Simulation summary

Calculations on A-site-ordered perovskite strontium copper titanate with DFT (r2SCAN) yield an E(VB) − E(VB−1) in the spin channel of the valence-band maximum of 0.00 eV.
With DFT (r2SCAN), we obtain for LuPuSe2 (R-3m) a density of states at the Fermi energy including spin-orbit interaction of 0.93 per eV per atom.